Crystal, Case, Method, Remark, "Transition-state energy relative to that on the clean surface, both referenced to the gas phase [eV]"
the reaction Ir(CH2CHCHCH2)(Cp)* → Ir(CH2CHCHCH2)* + (Cp)* on Ir(111) precovered with 7.4 O per nm², 1.61 nm² cell, r²SCAN+rVV10//rev-vdW-DF2, the same calculation in rev-vdW-DF2 missed its lab check on clean surfaces' barriers; DFT didn't follow the whole path; the clean surface's value is doubtful; it binds differently on the clean surface, 0.59
Si2Cl6* dissociation to 2 SiCl3* on the Si-terminated (112) surface of tetragonal MoSi2 with 19.4 Mo adatoms per nm², 1.24 nm² surface supercell, RPBE//rev-vdW-DF2, "the clean surface's value is doubtful; only an estimate, as no saddle converged; a reactant or product has no intact minimum; it binds differently on the clean surface", -1.30
the reaction CH3OH* → CH3* + OH* on Ru(10-15) precovered with 0.6 cymene per nm², "1.69 nm² cell, cymene: p-cymene", rev-vdW-DF2, this method missed its lab check on clean surfaces' barriers; the search may have missed a lower arrangement of the layer; the clean surface was searched harder than the layer; the clean surface's cell may differ in width, 0.41
reaction H2* + O* → OH* + H* on Si-terminated Mo3Si(110) precovered with 14.8 O per nm², 1.35 nm² surface supercell, rev-vdW-DF2, this method missed its lab check on clean surfaces' barriers; the layer has a lower arrangement that the search missed; the surface itself rearranges, -0.31
HI(ads) → H(ads) + I(ads) on Mo(110) at 6.2 nm⁻² Br precoverage, 1.12 nm² surface supercell, RPBE//rev-vdW-DF2, the saddle is mainly another motion than the bond's breaking; the clean surface's value is doubtful, 0.55
reaction Ru(chd)(CO)3* → Ru(cyclo[CH2CHCHCHCHCH])(CO)3* + H* on Al-terminated RuAl(100) precovered with 16.1 H per nm², "1.61 nm² cell, chd: 1,3-cyclohexadiene", RPBE//rev-vdW-DF2, it binds differently on the clean surface, 0.11
"SiH3CH3(ads) → CH3(ads) + SiH3(ads) on NbSi2(10-12) (Si termination, Br precoverage 6.5 nm⁻²)", 1.53 nm² surface supercell, optB88-vdW//rev-vdW-DF2, "the same calculation in rev-vdW-DF2 missed its lab check on clean surfaces' barriers; the surface itself rearranges; the layer rearranges into a higher form than its reference, and a lower one may exist; the clean surface was searched harder than the layer; it binds differently on the clean surface", 0.95
reaction Sc(Me-amd)Cp2* → Sc(CH3NC(CH3)NCH2)Cp2* + H* on Al/Sc-terminated Al3Sc(111) precovered with 6.9 CH3 per nm², "2.03 nm² cell, Me-amd: N,N'-dimethylacetamidinate", rev-vdW-DF2, this method missed its lab check on clean surfaces' barriers; it binds differently on the clean surface, 1.07
(CH3)2NNH2(a) → N(CH3)2(a) + NH2(a) on Rh(111) precovered with 9.9 × 10¹⁴ CO/cm², 1.01 nm² surface supercell, RPBE//rev-vdW-DF2, "the surface itself rearranges; the layer rearranges into a higher form than its reference, and a lower one may exist; the saddle is mainly another motion than the bond's breaking", 2.24
reaction Ni(iPr-amd)2* → Ni(CH3CH(CH3)NC(CH3)NC(CH3)CH3)(iPr-amd)* + H* on Al/Ni-terminated NiAl(110) precovered with 12.2 Al per nm², "1.64 nm² cell, iPr-amd: N,N'-diisopropylacetamidinate", r²SCAN+rVV10//rev-vdW-DF2, the same calculation in rev-vdW-DF2 missed its lab check on clean surfaces' barriers; the surface itself rearranges; the clean surface was searched harder than the layer; it binds differently on the clean surface, -1.45
bond cleavage in Al(C2H5)3* yielding Al(C2H5)2* and C2H5* on the Al-terminated θ-CuAl2(001) facet with a pre-existing I adlayer of 6.2 atoms per nm², 1.46 nm² surface supercell, RPBE//rev-vdW-DF2, it binds differently on the clean surface, 1.91
Cl loss from adsorbed SiHCl3 to give SiHCl2* and Cl* on Ni/Si-terminated NiSi(111) with 7.8 atoms/nm² of predeposited Ni, 1.16 nm² surface supercell, rev-vdW-DF2, "this method missed its lab check on clean surfaces' barriers; the clean surface was searched harder than the layer; only an estimate, as no saddle converged; it binds differently on the clean surface", -1.70